DFT results

Experiment gives CsCl (Pm-3m) an ionisation energy of 7.71 eV (photoelectric threshold). Within PBE+D4, the (110) surface of α-CsCl (#221) (5.6 Å thick film) is found to have an E_vac − E_VBM of 5.42 eV.
Experimentally, PbTe (Fm-3m) has an ionisation energy of 5 eV (sum of gap and electron affinity). The (110) surface of PbTe (#225) (4.5 Å thick film) was studied in DFT-LDA, where its E_vac − E_VBM equals 4.84 eV.
The (010) surface of MgCdZn2O4 (#8) (8.3 Å thick film) was studied in PBE+D3(BJ), where its E_vac − E_VBM equals 5.67 eV.
Within DFT (PBEsol), the (11-20) surface of GaAlNAs (#156) (7.1 Å thick film) is found to have an E_vac − E_VBM of 5.01 eV.
A nanosheet of WMoTe4 (#8) (3 monolayers) was studied in PBE0@PBE (remark: doubtful), where its E_vac − E_VBM equals 5.17 eV.
A nanosheet of Ga6Te3Se2S was studied in rev-vdW-DF2 (remark: doubtful), where its E_vac − E_VBM equals 5.21 eV.
Within DFT-LDA, a sheet of HfZr2SnSe8 (C2/m) (1 layer) is found to have an E_vac − E_VBM of 5.87 eV.
A nanosheet of ScCl3 (#148) (1-layer slab) was studied in PBE+D3(BJ), where its E_vac − E_VBM equals 8.14 eV.